First-principles data

- Cl-loss channel forming Si(GeH₃)Cl₂⁻ in DEA to gaseous Si(GeH₃)Cl₃: ωB97M-V//ωB97X-D3(BJ) (remark: not checked against measurements) 0 K thermochemical limit for the reaction 2.02 eV